DFT results

r2SCAN+rVV10 gives Fe grown pseudomorphically on Cu(111) (remark: this method missed its lab check on wetting) a formation energy per atom of monolayer 1 relative to the unstrained bulk metal (negative = wetting) of 0.54 eV, a ΔE per atom for adding monolayer 2 from unstrained bulk metal of 0.02 eV, a ΔE per atom for adding monolayer 3 from unstrained bulk metal of 0.07 eV, a formation energy of the first monolayer per unit area, from the bulk metal and the bare substrate of 1.58 J m⁻², a cohesive energy per atom of the first monolayer on the substrate, including film–substrate bonding, vs. free atoms (positive = bound) of 4.34 eV and an energy per atom to bury the first monolayer beneath the top substrate layer of -0.18 eV. rev-vdW-DF2 predicts that Ag grown pseudomorphically on Ta(100) (remark: the same calculation in r2SCAN+rVV10 missed its lab check on wetting) has a formation energy per atom of monolayer 1 relative to the unstrained bulk metal (negative = wetting) of -0.51 eV, a ΔE per atom for adding monolayer 2 from unstrained bulk metal of -0.16 eV, a ΔE per atom for adding monolayer 3 from unstrained bulk metal of 0.06 eV, a formation energy of the first monolayer per unit area, from the bulk metal and the bare substrate of -0.75 J m⁻², a cohesive energy per atom of the first monolayer on the substrate, including film–substrate bonding, vs. free atoms (positive = bound) of 3.27 eV and an energy per atom to bury the first monolayer beneath the top substrate layer of 2.26 eV. PBEsol predicts that Pt grown pseudomorphically on Ir(100) (remark: the same calculation in r2SCAN+rVV10 missed its lab check on wetting) has a formation energy per atom of monolayer 1 relative to the unstrained bulk metal (negative = wetting) of -0.53 eV, a ΔE per atom for adding monolayer 2 from unstrained bulk metal of 0.04 eV, a ΔE per atom for adding monolayer 3 from unstrained bulk metal of 0.07 eV, a formation energy of the first monolayer per unit area, from the bulk metal and the bare substrate of -1.15 J m⁻² and an energy per atom to bury the first monolayer beneath the top substrate layer of 0.82 eV. r2SCAN+rVV10 predicts that pseudomorphic Au on Mg(0001) (remark: this method missed its lab check on wetting) has a formation energy per atom of monolayer 1 relative to the unstrained bulk metal (negative = wetting) of -0.12 eV, a ΔE per atom for adding monolayer 2 from unstrained bulk metal of 0.24 eV, a ΔE per atom for adding monolayer 3 from unstrained bulk metal of 0.14 eV, a formation energy of the first monolayer per unit area, from the bulk metal and the bare substrate of -0.22 J m⁻², a cohesive energy per atom of the first monolayer on the substrate, including film–substrate bonding, vs. free atoms (positive = bound) of 3.94 eV and an energy per atom to bury the first monolayer beneath the top substrate layer of -0.53 eV. r2SCAN+rVV10 gives Re grown pseudomorphically on Rh(110) (remark: this method missed its lab check on wetting; the slab's magnetism may be an artefact) a formation energy per atom of monolayer 1 relative to the unstrained bulk metal (negative = wetting) of 0.53 eV, a ΔE per atom for adding monolayer 2 from unstrained bulk metal of 0.05 eV, a ΔE per atom for adding monolayer 3 from unstrained bulk metal of 0.01 eV, a formation energy of the first monolayer per unit area, from the bulk metal and the bare substrate of 0.83 J m⁻², a cohesive energy per atom of the first monolayer on the substrate, including film–substrate bonding, vs. free atoms (positive = bound) of 7.43 eV and an energy per atom to bury the first monolayer beneath the top substrate layer of -0.86 eV. PBEsol predicts that Re grown pseudomorphically on Cu(110) (remark: the same calculation in r2SCAN+rVV10 missed its lab check on wetting) has a formation energy per atom of monolayer 1 relative to the unstrained bulk metal (negative = wetting) of 2.14 eV, a ΔE per atom for adding monolayer 2 from unstrained bulk metal of -0.13 eV, a ΔE per atom for adding monolayer 3 from unstrained bulk metal of 0.79 eV, a formation energy of the first monolayer per unit area, from the bulk metal and the bare substrate of 3.82 J m⁻², a cohesive energy per atom of the first monolayer on the substrate, including film–substrate bonding, vs. free atoms (positive = bound) of 6.64 eV and an energy per atom to bury the first monolayer beneath the top substrate layer of -0.92 eV. PBEsol predicts that pseudomorphic W on Zn(0001) (remark: the same calculation in r2SCAN+rVV10 missed its lab check on wetting) has a formation energy per atom of monolayer 1 relative to the unstrained bulk metal (negative = wetting) of 1.73 eV, a ΔE per atom for adding monolayer 2 from unstrained bulk metal of 0.71 eV, a ΔE per atom for adding monolayer 3 from unstrained bulk metal of 0.78 eV, a formation energy of the first monolayer per unit area, from the bulk metal and the bare substrate of 4.73 J m⁻², a cohesive energy per atom of the first monolayer on the substrate, including film–substrate bonding, vs. free atoms (positive = bound) of 7.42 eV and an energy per atom to bury the first monolayer beneath the top substrate layer of -0.54 eV. RPBE predicts that Fe grown pseudomorphically on V(100) (remark: the same calculation in r2SCAN+rVV10 missed its lab check on wetting; the slab's magnetism may be an artefact) has a formation energy per atom of monolayer 1 relative to the unstrained bulk metal (negative = wetting) of -0.17 eV, a ΔE per atom for adding monolayer 2 from unstrained bulk metal of -0.09 eV, a ΔE per atom for adding monolayer 3 from unstrained bulk metal of -0.01 eV, a formation energy of the first monolayer per unit area, from the bulk metal and the bare substrate of -0.29 J m⁻², a cohesive energy per atom of the first monolayer on the substrate, including film–substrate bonding, vs. free atoms (positive = bound) of 4.44 eV and an energy per atom to bury the first monolayer beneath the top substrate layer of -0.01 eV.